amorphous ternary oxide containing gallium and zinc in a mole ratio of 1 to 1, O atom (bonded to 3 Ga and 1 Zn at 1.83 to 2.20 Å), quenched structure 6, no defects | HSE06 on r2SCAN geometries (remark: such values missed their lab check; a learned potential made the glass) | ¹⁷O quadrupole coupling constant (C_Q) -3.20 MHz
amorphous indium gallium zinc oxide with an atomic ratio of In:Ga:Zn = 2:1:1, In atom (with a share of the trapped electrons; neighbours O at 2.13, 2.19, 2.20, 2.27 and 2.37 Å; nearest metal In at 2.87 Å; 1.84 Å from the defect) at an O vacancy with one H 2.6 Å away (charge -1; as H on metal; the missing O was bonded to 3 In; the metals nearest to the vacant site are In at 1.7 Å, In at 1.8 Å, In at 2.3 Å, In at 3.1 Å and Ga at 3.4 Å) | LAK on r2SCAN geometries (remark: such values missed their lab check, which had only other elements; a learned potential made the glass; it may ionize in a larger cell; metals trap two of the electrons, and in HSE06 such forms are almost never as stable as charge +1) | ¹¹⁵In nuclear quadrupole coupling constant (C_Q) -243 MHz | EFG asymmetry parameter η 0.69
ordered Mg0.125Zn0.875Se (#216), Pt_{Mg} center, ordered alloy | r2SCAN with HSE06 band edges | ZPL energy for electron capture by the +1 charge state 1.65 eV | dFC (electron capture, initial charge state +1) 0.31 eV | mean phonon energy ħω for electron capture at q = +1 18 meV | HR factor S, lower limit (e⁻ capture, charge state +1) 17.1 | classical energy barrier to non-radiative electron capture by the defect in charge state +1 1.45 eV | PL band width W(300 K) for electron capture by the +1 state 0.30 eV
TS2 for HF2⁻-mediated Si–O bond cleavage of Si(CH3)(OH)2–OSiH3 in water, a cluster model of a low-k organosilicate, 1 further explicit water, etchant at 1 mol/L, associative path; at this point: Si-O breaks and H transfer | B3LYP-D4/C-PCM | Si(central)–O(leaving) bond length 2.185 angstrom | magnitude of the imaginary vibrational frequency 87 cm⁻¹
zirconium carbide (#225), interstitial O (O_{i}) diffusion, O_C at rest (C ejected), p(H2O) = p(H2) = 1 bar, infinite dilution, compound formation suppressed | RPBE + harmonic transition-state theory on rescaled r2SCAN geometries and vibrations (remark: not checked against measurements; reaching this path from the most stable site may cost more) | log₁₀[Φ/(atoms m⁻¹ s⁻¹)] at 100 °C -29.1 | log₁₀[Φ/(atoms m⁻¹ s⁻¹)] at 400 °C -6.9 | log₁₀[Φ/(atoms m⁻¹ s⁻¹)] at 800 °C 3.4
amorphous ternary oxide containing indium and gallium in a mole ratio of 1 to 5, Ga atom (bonded to 4 O; 2.07 Å from the defect) at an O vacancy holding one H (charge +1; as H on metal; the missing O was bonded to 3 Ga; nearest metals Ga at 1.9 Å, Ga at 2.1 Å, Ga at 2.4 Å, Ga at 3.4 Å and Ga at 3.6 Å) | r2SCAN (remark: such values missed their lab check; a learned potential made the glass; includes a lasting rearrangement of the glass) | gallium-71 quadrupolar coupling C_Q 14.6 MHz | EFG asymmetry parameter η 0.73
gallium arsenide, Be_{Ga}–Va_{As}, charge -1, spin 1/2, about Cs symmetry, nucleus: As with 4 Ga at 2.44 to 2.49 Å, 2.49 Å from the atom with the most spin, mean of 2 alike | HSE06 (remark: this charge is never the stable one; the isotropic part lacks core polarization; in a test radical the isotropic part was over 25% off the all-electron value) | ⁷⁵As principal hyperfine coupling constant of smallest magnitude 106 MHz | ⁷⁵As A-tensor principal value (second largest in magnitude) 110 MHz | arsenic-75 hyperfine tensor eigenvalue with the largest absolute value 158 MHz
gaseous Sr(O2CH)2, name: bis(formato)strontium | binary-encounter-Bethe (BEB) theory on G0W0 levels//ωB97X-D3(BJ) (remark: not checked against measurements) | total ionisation cross section σ_ion for 12 eV electrons 0.287 Å² | total ionisation cross section σ_ion for 15 eV electrons 1.50 Å² | total ionisation cross section σ_ion for 20 eV electrons 4.04 Å² | total ionisation cross section σ_ion for 30 eV electrons 8.05 Å² | total ionisation cross section σ_ion for 50 eV electrons 11.8 Å² | total ionisation cross section σ_ion for 70 eV electrons 13.0 Å²
a-InGaZnO4 surface at a coverage of 6.9 OH/nm², band of the Ga-O stretch of OH bonded to Ga (mixed with the motion of the slab's own bonds; the higher in wavenumber of 2 such; one mode per cell) at the reacting site after the step O-H* + AlMe3 → O-AlMe2* + CH4, slab model with a cell area of 1.2 nm² | r2SCAN+rVV10 (remark: not checked against measurements; one small patch, and a learned potential made the glass; the product may have lower forms) | IR intensity per cell with the field normal to the surface 19 km/mol
Ag diffusion along the Σ7 (321)[-111] symmetric tilt grain boundary in fcc Rh | PBEsol (remark: the same calculation in r2SCAN missed its lab check) | energy penalty for substitutional occupancy by Ag relative to its most stable state there 0.00 eV | energy of the Ag_Rh–v_Rh pair above the most favourable Ag configuration there 0.58 eV
gaseous Ge(iPr)Cl3, name: trichloro(isopropyl)germane | binary-encounter-Bethe (BEB) theory on G0W0 levels//ωB97X-D3(BJ) (remark: not checked against measurements) | total ionisation cross section σ_ion for 12 eV electrons 0.178 Å² | total ionisation cross section σ_ion for 15 eV electrons 2.56 Å² | total ionisation cross section σ_ion for 20 eV electrons 7.82 Å² | total ionisation cross section σ_ion for 30 eV electrons 15.1 Å² | total ionisation cross section σ_ion for 50 eV electrons 20.8 Å² | total ionisation cross section σ_ion for 70 eV electrons 21.8 Å²
lead zirconate (#55), Sc_{Zr} center | r2SCAN | number of unpaired electrons in the 0 charge state 1 | number of unpaired electrons in the -1 charge state 0.0
SrO-terminated (001) surface of tetragonal SrTiO3, bare before adsorbing 7.4 HBr per nm², in-plane supercell area: 1.21 nm2 | r2SCAN+rVV10 (remark: a rebuilt layer, which a real surface needn't reach; from a provisional projection) | mean ICOHP in the unmodified structure for the back bonds to O that remain intact when surface Sr binds 5 added Br and is lifted -0.74 eV | mean post-modification ICOHP of the unbroken back bonds to oxygen for a lifted surface strontium atom bonded to 5 of the added bromine atoms -0.24 eV
zinc-blende SiGe (F-43m), S on Si's site, an ordered alloy, charge +1, Td symmetry | HSE06 at r2SCAN's lattice (remark: the cell may be too small) | average distance between the defect S and its 4 neighbouring Ge atoms in a supercell of 64 lattice sites sampled at a single k-point 2.515 angstrom
antiparallel-stacked AlTe bilayer (GaSe structure) in AbbA/BaaB stacking, stacking notation starts at the bottom, capitals mark anions | rev-vdW-DF2 (remark: not checked against measurements) | vacuum-aligned VBM (upper-side vacuum) -5.234 eV | conduction band edge with respect to the vacuum level above the slab -3.832 eV
TiN(111)/o-Hf0.5Zr0.5O2/TiN(111) capacitor, O atom (bonded to 2 Hf at 2.08 to 2.12 Å, 1 Zr at 2.40 Å and 1 La at 2.44 Å; bonded to the added La; 4.1 Å into the orthorhombic Hf0.5Zr0.5O2 from the electrode's outer plane that the polarization points towards) at La on Zr's site (2.5 Å into the orthorhombic Hf0.5Zr0.5O2 from the electrode's outer plane that the polarization points towards) in a stack | r2SCAN (remark: one small model of the interface; the stack's own moments are left out) | ground-state Bader charge of O -1.38 e
bare Ru(0001), band of the C-O stretch of CO bonded to W (the lower in wavenumber of 2 such; 2 modes per cell) at the reacting site after the step W(CO)6 → W(CO)5* + CO*, 1.0 nm² cell | r2SCAN+rVV10 (remark: not checked against measurements; the product may have lower forms) | IR intensity per cell with the field normal to the surface 23 km/mol
F-terminated m-HfO2(-111) (18.3 F nm⁻²), F atom (bonded to W; F-W 1.83 Å; one of 4 alike) of intact adsorbed WF6, coverage 0.76 × 10¹⁴ cm⁻² | PBEsol ΔSCF on r2SCAN+rVV10 geometries (remark: not checked against measurements; the surface is metastable, as it has a lower form; a bond of the surface opens) | F 1s binding energy minus that of F bonded to W in gaseous WF6 -0.19 eV
a-SiO2 with OH coverage of 4.1 nm⁻², N atom (in C10H31N5Ta; bonded to H, 2 C and Ta) of reacted Ta(NMe2)5 (turned into C10H31N5Ta (with H from the slab, on O)), coverage 0.69 × 10¹⁴ cm⁻² | HSE06 ΔSCF on r2SCAN+rVV10 geometries (remark: not checked against measurements; one small patch, and a learned potential made the glass; the surface is metastable, as it has a lower form; other products may be lower) | core-level N 1s binding-energy shift relative to N bonded to 2 C and Ta in gaseous Ta(NMe2)5, a mean over 5 such atoms 2.07 eV
amorphous ternary oxide containing gallium and zinc in a mole ratio of 5 to 1, O atom (bonded to 3 Ga; 2.95 Å from the defect) at interstitial H (charge +1; as a hydroxyl; nearest metals Ga at 2.4 Å, Ga at 2.5 Å, Ga at 2.9 Å, Ga at 3.0 Å and Ga at 3.0 Å) | LAK on r2SCAN geometries (remark: such values missed their lab check; a learned potential made the glass) | ¹⁷O quadrupole coupling constant (C_Q) 5.14 MHz
gaseous TeCl(OMe), name: chloro(methoxo)tellurium | binary-encounter-Bethe (BEB) theory on G0W0 levels//ωB97X-D3(BJ) (remark: not checked against measurements) | peak position of the electron-impact ionization cross section 68 eV
amorphous indium gallium zinc oxide with an atomic ratio of In:Ga:Zn = 5:1:6, O atom (bonded to 2 In and 2 Zn; 3.59 Å from the defect) (the higher in coupling of 2 such) at interstitial H (charge -1; as a hydroxyl; nearest metals Zn at 2.3 Å, Zn at 2.4 Å, Zn at 2.5 Å, In at 2.5 Å and Zn at 2.8 Å) | HSE06 on r2SCAN geometries (remark: such values missed their lab check; a learned potential made the glass; it may ionize in a larger cell; metals trap two of the electrons, and in HSE06 such forms are almost never as stable as charge +1) | ¹⁷O quadrupole coupling constant (C_Q) 2.76 MHz
isolated W adatom at the A-type step (square microfacet) of Ir(111) | transition-state theory on r2SCAN+rVV10 (remark: this method missed its lab check on barriers) | jump rate per path over the step edge to the lower terrace at 25 °C 2.1e-07 s⁻¹ | jump rate per path over the step edge to the lower terrace at 100 °C 0.0015 s⁻¹ | jump rate per path over the step edge to the lower terrace at 250 °C 37 s⁻¹ | jump rate per path over the step edge to the lower terrace at 400 °C 10000 s⁻¹
unsupported 6-cation-layer (111) slab cleaved from ferroelectric o-ZrO2 (Pca21), P along c, 1 × (+OH⁻ positive face, +H⁺ negative face), 2 Al-for-Zr substitution and 1 V_O per 46 Å² surface cell, dopants in the first cation layer at the P-head face | r2SCAN+rVV10 (remark: not checked against measurements; includes a lasting rearrangement of the host; sensitive to the arrangement of H; the k-mesh can miss a band edge) | IE (positive polar face) 7.21 eV | IE of the P⁻ face 6.00 eV | Eea (positively polarised face) 3.22 eV | electron affinity of the negative polar surface 2.01 eV | computed Eg (counting any surface states) 3.99 eV
the reaction Ti(CH3)2Cp2* → Ti(cyclo[CCHCHCHCH])(CH3)2(Cp)* + H* on Si/Ti-terminated Ti5Si3(0001) | harmonic transition-state theory on optB88-vdW//rev-vdW-DF2 (remark: the same calculation in rev-vdW-DF2 missed its lab check on barriers; the program warned about an electronic state; an adsorbate's ring lies on the surface, and has nearly left its metal; the barrier may be too low, as DFT didn't follow the whole path) | log10 of the reverse rate constant in s⁻¹ at 300 °C, per site at unit coverages -3.7
anatase TiO2 (I41/amd), Ni on Ti's site, charge +2, spin 1, about C2 symmetry, nucleus: Ni with 6 O at 1.84 to 1.86 Å, part of the defect, 1.84 Å from the atom with the most spin | PBEsol on HSE06 geometries (remark: not checked against measurements; a lower, rearranged state exists) | nickel-61 quadrupolar coupling constant CQ -28.0 MHz
D1a WNi4 | PBEsol | lattice parameter a 5.6656 angstrom | unit cell dimension c 3.5124 angstrom [experimental value: a = 5.74, c = 3.56 Å (D1a)]
monoclinic zirconia, Mo_{Zr} center, charge 0, spin 1, about C1 symmetry, nucleus: Zr with 7 O at 2.05 to 2.28 Å, 3.43 Å from the atom with the most spin | DD-PBE0 on HSE06 geometries (remark: not checked against measurements) | e²qQ/h (⁹¹Zr) -21.3 MHz
single layer Si2STe of SnS type (upper: Si and S, lower: Si and Te), paraelectric reference structure, lattice constants of the ferroelectric phase | PBEsol (remark: not checked against measurements; the gap closes away from the polar form, so it's sensitive to the k-mesh; the gap closes, so it's sensitive to the k-mesh) | energy relative to the polar phase 210.74 meV per 4-atom cell
clean 2×1 Si(001) with all top-layer sites occupied by arsenic, neutral Sn atom on Si's site, 2.36 nm² simulation cell | ωB97M-V//r2SCAN+rVV10 (remark: r2SCAN+rVV10 missed its lab check) | ΔE_seg (L9 → L2), <0 favourable -0.44 eV | layer-9-to-layer-3 segregation energy, inter-row position, negative values favour segregation -0.41 eV | layer-9-to-layer-4 segregation energy, inter-row position, negative values favour segregation -0.29 eV | energy change on moving the atom from the ninth to the fourth layer, beneath a dimer row 0.23 eV | sixth-layer segregation energy, referenced to the ninth layer, negative if favourable -0.01 eV
reaction Co(iPr-dad)2* → Co(CH3CH(CH3)NCHCNCH(CH3)CH3)(iPr-dad)* + H* on Si-terminated CoSi2(111) precovered with 2.0 N(CH3)2 per nm², 1.49 nm² cell, iPr-dad: 1,4-diisopropyl-1,4-diazabutadiene | r2SCAN+rVV10//rev-vdW-DF2 (remark: the same calculation in rev-vdW-DF2 missed its lab check on clean surfaces' barriers; the barrier may be too high, as the path starts above the reactants' lowest state) | activation energy from the adsorbed reactant 1.05 eV | coverage-induced shift of the transition-state energy from its clean-surface value, both relative to the gas phase 0.42 eV
gas-phase ion-pair formation e⁻ + SbH2(OSiMe3) → SbH(OSiMe3)⁺ + H⁻ + e⁻ | CCSD(T)//ωB97X-D3(BJ) (remark: not checked against measurements) | 0 K thermochemical threshold energy 9.50 eV